compound, symmetry, case, functional, result
VI2, P-3m1, -, PBE+D3(BJ), V/N 30.7 Å3/atom
Cd₂In₂O₅, No. 194, in the Zn₂In₂O₅ lattice, LDA, calculated smallest direct gap 0.239 eV
AlVSe₄, No. 82, -, PBEsol, calculated smallest direct gap 0.747 eV
NaAgO, I4/mmm, started as I4/mmm, r2SCAN, calculated bandgap 1.57 eV